{"formula": "scandium sulfide (Sc5S7)", "sg": "C2/m", "case": "(001) surface, top layer S, then Sc and, on the other side, top layer Sc, then S", "xc": "r²SCAN", "mean E_surf [J/m^2]": 0.57, "mean direction-averaged surface stress (tensile positive) [N/m]": -1.2}
{"formula": "(100)-oriented MoO6Sb2 surface", "sg": "P-1", "case": "top layer Sb, then O and O", "xc": "r²SCAN", "surface energy σ [J/m^2]": 0.45}
{"formula": "magnesium gallium fluoride (MgGa2F6)", "sg": "C2/c", "case": "(11-1) surface, top layer F (out of MgF), then Mg (out of MgF) and 3 F", "xc": "r²SCAN", "surface energy σ [J/m^2]": 0.35}
{"formula": "yttrium thiophosphate", "sg": "I41/acd", "case": "substitutional cerium on the yttrium site, 8b (0 0.25 0.12), allowed μi giving the lowest defect E_form", "xc": "r2SCAN with HSE06 band edges", "formation energy in the +1 charge state with the Fermi level at the valence band maximum [eV]": -0.72, "formation energy in the 0 charge state with the Fermi level at the valence band maximum [eV]": 0.21, "formation energy in the -1 charge state with the Fermi level at the valence band maximum [eV]": 3.87}
{"formula": "Y4Ni6Al23", "sg": "C2/m", "case": "(20-1) surface, ending in Al over Al and Al", "xc": "r²SCAN", "mean E_surf [J/m^2]": 1.57, "mean direction-averaged surface stress (tensile positive) [N/m]": 1.6}
{"formula": "(110)-oriented molybdic anhydride surface", "sg": "Pna21", "case": "top layer 2 O, then Mo2O3, from the bulk band edges", "xc": "r²SCAN", "IP [eV]": 8.10, "observed": "MoO3 (Pnma): ionisation energy = 9.5 eV"}
{"formula": "BaSn2O3", "sg": "C2/c", "case": "Co on Sn's site, in the growth that favours it most", "xc": "r2SCAN with HSE06 band edges", "remark": "further charges may be stable", "defect formation energy with EF halfway between the VBM and CBM [eV]": 1.25}
{"formula": "alpha-TiNBr", "sg": "Pmmn", "case": "O on N's site, in equilibrium with the phases into which the crystal would decompose", "xc": "r2SCAN+rVV10 with HSE06 band edges", "remark": "further charges may be stable", "formation energy in the +1 charge state with the Fermi level at the valence band maximum [eV]": -1.64, "formation energy in the 0 charge state with the Fermi level at the valence band maximum [eV]": -0.05}
{"formula": "Ag2BGaS4", "sg": "I-4", "case": "substitutional beryllium on the boron site, growth conditions most conducive to defect formation", "xc": "r2SCAN with HSE06 band edges", "defect formation energy with EF halfway between the VBM and CBM [eV]": -0.18}
{"formula": "La-Cu-Ga compound La2Cu3Ga", "sg": "Fmmm", "case": "(001) surface, top layer half a plane of CuGa, then 2 La", "xc": "r²SCAN", "vacuum work function [eV]": 3.47}
{"formula": "potassium lanthanum sulfide", "sg": "R-3m", "xc": "r2SCAN+rVV10 with HSE06 band edges", "p-type doping limit above the VBM [eV]": 0.89, "n-type pinning energy below the conduction band minimum [eV]": -0.18}
{"formula": "strontium zinc palladium oxide (Sr3ZnPdO6)", "sg": "R-3c", "case": "palladium vacancy", "xc": "HSE", "remark": "further charges may be stable", "(+/2+) level relative to the valence band maximum [eV]": 0.25, "(+/2+) level's depth below the conduction band minimum [eV]": 3.57, "(0/+) level relative to the valence band maximum [eV]": 0.95, "donor ionization energy (0/+) [eV]": 2.87, "(2−/0) level relative to the valence band maximum [eV]": 1.39, "(2−/0) level's depth below the conduction band minimum [eV]": 2.43}
{"formula": "SrNb0.25Ge0.75O3", "sg": "Pm-3m", "case": "disordered solid solution", "xc": "r²SCAN", "average Nb–O nearest-neighbor distance [angstrom]": 1.98, "average Ge–O nearest-neighbor distance [angstrom]": 1.96}
{"formula": "magnesium gallium fluoride (MgGaF5)", "sg": "C2221", "case": "hydrogen in an interstitial position", "xc": "r2SCAN with HSE06 band edges", "(−/+) level relative to the valence band maximum [eV]": 6.51, "(−/+) level's depth below the conduction band minimum [eV]": 1.83}
{"formula": "Y-Sc-Pt-Ga compound YScPt2Ga4", "sg": "Amm2", "case": "(102) surface, top layer Sc, then Ga", "xc": "r²SCAN", "vacuum work function [eV]": 3.91}
{"formula": "HgCd7Te8", "sg": "F-43m", "case": "Li on Cd's site, site 24g at 0.0 0.25 0.25", "xc": "HSE", "remark": "further charges may be stable", "(−/+) level relative to the valence band maximum [eV]": 0.11, "(−/+) level's depth below the conduction band minimum [eV]": 1.16}
{"formula": "antifluorite Rb2Se", "sg": "Fm-3m", "case": "(111) surface, ending in Rb over Se, from the bulk band edges", "xc": "r2SCAN+rVV10", "IP [eV]": 3.23}
{"formula": "gallium mononitride", "case": "defect pair of substitutional beryllium on the gallium site and substitutional fluorine on the nitrogen site", "xc": "HSE", "spin magnetic moment in the +1 charge state [Bohr magnetons]": 0, "spin magnetic moment in the -1 charge state [Bohr magnetons]": 0}
{"formula": "silver cadmium gallium sulfide (AgCd2GaS4)", "sg": "I-42m", "case": "substitutional indium on the cadmium site", "xc": "HSE", "(0/+) level relative to the valence band maximum [eV]": 2.07, "donor ionization energy (0/+) [eV]": 0.03}
{"formula": "(001)-oriented H4Na2O7Te2 surface", "sg": "P-1", "case": "top layer NaO, then O", "xc": "r²SCAN", "surface energy σ [J/m^2]": 0.43}
{"formula": "La5Sn3", "sg": "I4/mcm", "case": "(211) surface, ending in La over La", "xc": "r²SCAN", "out-of-plane displacement of outer lanthanum atoms (positive away from the slab centre) [angstrom]": -0.41}
{"formula": "aluminum tungsten oxide (AlWO4)", "sg": "Cmmm", "case": "(111) surface, top layer 2 O, then AlW, from the bulk band edges", "xc": "HSE", "IP [eV]": 5.42}
{"formula": "zinc-blende GaAs", "sg": "F-43m", "case": "S on As's site next to Sn on Ga's site", "xc": "r²SCAN", "(0/2+) level relative to the valence band maximum [eV]": 0.65}
{"formula": "ClHg2P3", "sg": "C2/c", "case": "chlorine vacancy", "xc": "DD-RSH-CAM", "(−/+) level relative to the valence band maximum [eV]": 1.21, "(−/+) level's depth below the conduction band minimum [eV]": 0.55}
{"formula": "silver(I) selenite", "sg": "P21/c", "case": "oxygen vacancy, 4e (0.31, 0.22, 0.81)", "xc": "HSE", "remark": "further charges may be stable; From another starting structure this defect rearranged the whole cell, so a lower form exists, its energies are upper limits, and its levels may be wrong", "(+/2+) level relative to the valence band maximum [eV]": 1.08, "(+/2+) level's depth below the conduction band minimum [eV]": 2.27, "(0/+) level relative to the valence band maximum [eV]": 1.44, "donor ionization energy (0/+) [eV]": 1.90}
{"formula": "copper iron indium selenide (CuFe2InSe4)", "sg": "I-42m", "case": "(001) surface, top layer half a plane of Fe, then 2 Se, from the bulk band edges", "xc": "HSE", "CBM depth below vacuum [eV]": 4.96}
{"formula": "zinc monoxide", "case": "substitutional scandium on the zinc site", "xc": "DD-RSH-CAM", "remark": "further charges may be stable", "(0/+) level relative to the valence band maximum [eV]": 3.89, "donor ionization energy (0/+) [eV]": 0.03}
{"formula": "zinc-blende ZnS", "sg": "F-43m", "case": "Ag on Zn's site next to interstitial H", "xc": "HSE", "metastable (2−/−) level relative to the valence band maximum [eV]": 2.53, "metastable (2−/−) level's depth below the conduction band minimum [eV]": 0.85}
{"formula": "kagome CoSn", "case": "Co_Sn + Sn_Co antisite pair, charge: 0", "xc": "r²SCAN", "energy required to interchange two atoms on nearby lattice sites [eV]": 3.48}
{"formula": "AlN", "sg": "P63mc", "case": "Sn migration by the interstitial mechanism, wurtzite, charge +4", "xc": "HSE", "remark": "r2SCAN's barrier changed by -0.40 eV from the smaller supercell to the larger, so it may not be converged in the cell's size; In r2SCAN a form with the displaced host atom further from the guest, or the host further rearranged, lies up to 0.5 eV below the lowest compact form", "migration barrier within the (0 0 1) plane [eV]": 2.66}
{"formula": "elemental silicon", "case": "defect pair of zinc on a lattice site and hydrogen in an interstitial position", "xc": "HSE", "binding energy Eb (> 0 is attractive) for Fermi level at the valence band maximum [eV]": 1.10, "binding energy Eb (> 0 is attractive) for Fermi level in the middle of the gap [eV]": 1.74, "binding energy Eb (> 0 is attractive) for Fermi level at the conduction band minimum [eV]": 1.10, "binding energy Eb (> 0 is attractive) for neutral defects [eV]": 2.05}
{"formula": "hafnium gallium carbide (Hf2GaC)", "sg": "R-3m", "case": "(10-11) surface, top layer Ga, then Hf", "xc": "r²SCAN", "vacuum work function [eV]": 3.76}